DFT results

We ran r2SCAN+rVV10 on TlInPo (space group P3m1) and found that its volumetric mass density is 8.61 g/cc, its energy above the convex hull of competing phases is 49 meV per atom, its crystal binding energy relative to isolated atoms is 2.67 eV atom⁻¹ and its density of states at the Fermi level is 0.08 per eV per atom.

We ran r2SCAN+rVV10 on CaAl2Te4 (space group C2/c) and found that its volumetric mass density is 4.24 g/cc and its crystal binding energy relative to isolated atoms is 3.70 eV atom⁻¹.

We ran DFT (r2SCAN) on Rb2SnP2 (space group Ibam) and found that its volumetric mass density is 3.41 g/cc, its energy above the convex hull of competing phases is 8 meV per atom and its crystal binding energy relative to isolated atoms is 2.79 eV atom⁻¹.

When Cu3VO4 (space group Cm, No. 8) is calculated with DFT (r2SCAN), the volumetric mass density is 5.66 g/cc, the energy above the convex hull of competing phases is 33 meV per atom and the crystal binding energy relative to isolated atoms is 4.82 eV atom⁻¹.

When LiMgIr2 (space group Fm-3m, No. 225) is calculated with DFT (PBE), the volumetric mass density is 12.42 g/cc, the energy above the convex hull of competing phases is 312 meV per atom, the crystal binding energy relative to isolated atoms is 4.43 eV atom⁻¹ and the density of states at the Fermi level is 0.98 per eV per atom.

We ran DFT (r2SCAN) on ThC3 (space group C2/m) and found that its volumetric mass density is 6.73 g/cc, its energy above the convex hull of competing phases is 238 meV per atom and its crystal binding energy relative to isolated atoms is 7.25 eV atom⁻¹.

When Pt2ZrSn (space group P6_3/mmc, No. 194) is calculated with DFT (r2SCAN), the volumetric mass density is 13.27 g/cc, the energy above the convex hull of competing phases is 122 meV per atom, the crystal binding energy relative to isolated atoms is 6.01 eV atom⁻¹ and the density of states at the Fermi level is 0.67 per eV per atom.

We ran DFT (r2SCAN) on ScTcC2 (space group R-3m) and found that its volumetric mass density is 6.42 g/cc, its energy above the convex hull of competing phases is 211 meV per atom, its crystal binding energy relative to isolated atoms is 6.63 eV atom⁻¹ and its density of states at the Fermi level is 0.26 per eV per atom.

We ran optB86b-vdW on InC2N3 (space group Pm, No. 6) and found that its volumetric mass density is 3.02 g/cc and its energy above the convex hull of competing phases is 331 meV per atom.

We ran DFT (r2SCAN) on ThRu2Zn2 (space group I4/mmm, No. 139) and found that its volumetric mass density is 10.24 g/cc, its crystal binding energy relative to isolated atoms is 4.53 eV atom⁻¹ and its density of states at the Fermi level is 0.23 per eV per atom.

In the lab, Bi2Se3 (R-3m) shows a density of 7.51 g/cm³ (298 K) and a cohesive energy of 2.62 eV per atom (heats of formation). When Bi2Se3 (space group Cm, No. 8) is calculated with r2SCAN+rVV10, the volumetric mass density is 7.11 g/cc, the energy above the convex hull of competing phases is 77 meV per atom and the crystal binding energy relative to isolated atoms is 3.00 eV atom⁻¹.

We ran DFT (r2SCAN) on CaMgAsH (space group P3m1) and found that its volumetric mass density is 2.98 g/cc, its energy above the convex hull of competing phases is 102 meV per atom and its crystal binding energy relative to isolated atoms is 3.11 eV atom⁻¹.

We ran DFT (r2SCAN) on CaAlTcO6 (space group F-43m) and found that its volumetric mass density is 4.20 g/cc, its energy above the convex hull of competing phases is 192 meV per atom and its crystal binding energy relative to isolated atoms is 5.51 eV atom⁻¹.

When Mg2RhIr (space group Imm2, No. 44) is calculated with DFT (PBE), the volumetric mass density is 9.14 g/cc, the energy above the convex hull of competing phases is 112 meV per atom, the crystal binding energy relative to isolated atoms is 4.29 eV atom⁻¹ and the density of states at the Fermi level is 0.47 per eV per atom.

When BaB2O2(OH)2 (space group C2/m) is calculated with DFT (r2SCAN), the volumetric mass density is 3.37 g/cc, the energy above the convex hull of competing phases is 285 meV per atom and the crystal binding energy relative to isolated atoms is 5.35 eV atom⁻¹.

When KTaB2O6 (space group Pmc2_1, No. 26) is calculated with DFT (r2SCAN), the volumetric mass density is 4.17 g/cc and the crystal binding energy relative to isolated atoms is 6.59 eV atom⁻¹.